Computed values

zinc-blende BeSe (F-43m), Cr substituting for Be, 1 in 27 by RS-DDH → total spin moment ms of the cell 4 Bohr magnetons, highest spin magnetic moment among all atomic sites 3.561 Bohr magnetons
MgCd2Te3 (P21), neutral Cd vacancy (site 1 of 2), 24-atom cell by HSE06 (remark: doubtful) → total spin moment ms of the cell 2 Bohr magnetons
In₄Al₂P₃As₃ (P3m1, no. 156), neutral P on the Al site (site 1 of 2), 48-atom supercell by LDA (remark: doubtful) → total spin moment ms of the cell 0.001 Bohr magnetons
Rb₃WO₃F₃ (R3, no. 146), H on the O site, 1 out of 9 by PBEsol → total spin moment ms of the cell 1 Bohr magnetons
Cd3AsI3 (Pm), Ge substituting for As, 1 in 4 by r2SCAN+rVV10 → total spin moment ms of the cell 1 Bohr magnetons, highest spin magnetic moment among all atomic sites 0.220 Bohr magnetons
Ni₂Mo₃O₈ (P6₃mc, no. 186), Nb on the Mo site, 1 out of 6 by PBEsol+SOC (remark: doubtful: the cells may differ in a second way, such as a distortion that only some of them made, so their differences needn't come from the stated change) → total spin moment ms of the cell 6.955 Bohr magnetons
TlNiGaF₆ (P312, no. 149), neutral O at an interstitial site, 27-atom supercell by LDA → total spin moment ms of the cell 6 Bohr magnetons, highest spin magnetic moment among all atomic sites 1.656 Bohr magnetons
βII-Li₂FeSiO₄, Cr on the Fe site, 1 out of 4 by PBEsol → total spin moment ms of the cell 16 Bohr magnetons, highest spin magnetic moment among all atomic sites 3.290 Bohr magnetons
La2LuScO6 (P-6m2), F substituting for O (next to 3 Lu), 1 in 24 by PBEsol → total spin moment ms of the cell 1 Bohr magnetons, highest spin magnetic moment among all atomic sites 0.050 Bohr magnetons
β-MgMoO₄, Si on the Mg site (site 2 of 2), 1 out of 4 by optB88-vdW → total spin moment ms of the cell 0.043 Bohr magnetons, highest spin magnetic moment among all atomic sites 0.062 Bohr magnetons
CsScMnBr₆ (P312, no. 149), Cl on the Br site, 16.7% Cl doping by MS0 → total spin moment ms of the cell 5 Bohr magnetons, highest spin magnetic moment among all atomic sites 4.555 Bohr magnetons
NaCuZrS₃ (Cmcm, no. 63), Mn on the Cu site, 1 out of 6 by LDA (remark: doubtful: the moment doesn't fit the electron count, so bands are partly filled on this k-mesh) → total spin moment ms of the cell 4.138 Bohr magnetons, highest spin magnetic moment among all atomic sites 3.933 Bohr magnetons
post-perovskite MgGeO₃, Nb on the Mg site, 1 out of 6 by LMBJ (remark: doubtful: the moment doesn't fit the electron count, so bands are partly filled on this k-mesh) → total spin moment ms of the cell 2.04 Bohr magnetons, highest spin magnetic moment among all atomic sites 1.736 Bohr magnetons
NaSr₃RuO₆ (R3̄c, no. 167), Mn on the Ru site, 1 out of 4 by PBEsol (remark: not the ground state) → total spin moment ms of the cell 11 Bohr magnetons, highest spin magnetic moment among all atomic sites 2.416 Bohr magnetons
CaO, Si on the O site, 1 out of 16 by PBEsol+SOC → total spin moment ms of the cell 1.998 Bohr magnetons, highest spin magnetic moment among all atomic sites 0.481 Bohr magnetons, maximum absolute site-resolved orbital moment m_orb 0.023 Bohr magnetons
CuBS₂ (I4̄2d, no. 122), Fe on the B site, 1 out of 8 by r2SCAN+rVV10 → total spin moment ms of the cell 5 Bohr magnetons, highest spin magnetic moment among all atomic sites 3.446 Bohr magnetons
Engel's salt (KMgH₉C₂O₁₀), neutral native O interstitial, 46-atom supercell by PBEsol+D3 → total spin moment ms of the cell 2 Bohr magnetons, highest spin magnetic moment among all atomic sites 1.570 Bohr magnetons
ilmenite CdSnO3 (R-3), Cr substituting for Sn, 1 in 8 by PBEsol → total spin moment ms of the cell 1.926 Bohr magnetons, highest spin magnetic moment among all atomic sites 1.672 Bohr magnetons
CrIr₂Rh (I4̄m2, no. 119), neutral Ir vacancy (site 1 of 2), 32-atom supercell by r2SCAN+rVV10 (remark: doubtful) → total spin moment ms of the cell 15.87 Bohr magnetons
α-PbO2-type GeO2 (Pbcn), V substituting for Ge, 1 in 8 by r2SCAN → total spin moment ms of the cell 1 Bohr magnetons, highest spin magnetic moment among all atomic sites 0.853 Bohr magnetons
orthorhombic SiS₂ (Ibam, no. 72), Li on the Si site, 1 out of 12 by r2SCAN → total spin moment ms of the cell 1 Bohr magnetons, highest spin magnetic moment among all atomic sites 0.287 Bohr magnetons
MgZnHfO₄ (Imma, no. 74), neutral Zn on the Hf site, 28-atom supercell by optB88-vdW → total spin moment ms of the cell 1.997 Bohr magnetons, highest spin magnetic moment among all atomic sites 0.268 Bohr magnetons
Mg₂SiO₄ (Cmc2₁, no. 36), B on the Si site, 1 out of 6 by LDA → total spin moment ms of the cell 0.999 Bohr magnetons, highest spin magnetic moment among all atomic sites 0.460 Bohr magnetons
ordered Ba₀.₅Sr₀.₅Ga₂O₄ (P3̄1m, no. 162), neutral Ga vacancy, 42-atom supercell by r2SCAN → total spin moment ms of the cell 3 Bohr magnetons, highest spin magnetic moment among all atomic sites 0.575 Bohr magnetons
α-PbO2-type SnO2 (Pbcn), Mn substituting for Sn, 12.5% Mn by LDA+U → total spin moment ms of the cell 3 Bohr magnetons, highest spin magnetic moment among all atomic sites 2.983 Bohr magnetons
ordered ZnSe₀.₃₇₅Te₀.₆₂₅ (P3m1, no. 156), Sb on the Te site (site 5 of 5), 1 out of 15 by vdW-DF2 (remark: doubtful) → total spin moment ms of the cell 0.367 Bohr magnetons, highest spin magnetic moment among all atomic sites 0.059 Bohr magnetons
YCo₃O₆ (C2/m, no. 12), Mn on the Co site (site 1 of 2), 1 out of 9 by r2SCAN → total spin moment ms of the cell 4 Bohr magnetons, highest spin magnetic moment among all atomic sites 3.435 Bohr magnetons
MgSb2F8, neutral Sb vacancy in a sheet, 33-atom cell by PBEsol → total spin moment ms of the cell 1 Bohr magnetons, highest spin magnetic moment among all atomic sites 0.387 Bohr magnetons
Si₂CN₄ (Pc, no. 7), Te on the N site (3-fold site), 1 out of 16 by MS-PBEl → total spin moment ms of the cell 1 Bohr magnetons, highest spin magnetic moment among all atomic sites 0.241 Bohr magnetons
Ba3V4O13 (C2/c), H substituting for O (site 1 of 7), 1 in 26 by r2SCAN → total spin moment ms of the cell 1 Bohr magnetons, highest spin magnetic moment among all atomic sites 0.362 Bohr magnetons
K₃HWOS₄ (Pmn2₁, no. 31), I on the S site (site 2 of 3), 1 out of 16 by PBEsol → total spin moment ms of the cell 1 Bohr magnetons
In6GaNAs6 (P1), neutral As-on-In antisite (site 3 of 6), 42-atom cell by r2SCAN (remark: doubtful) → total spin moment ms of the cell 0.222 Bohr magnetons, highest spin magnetic moment among all atomic sites 0.039 Bohr magnetons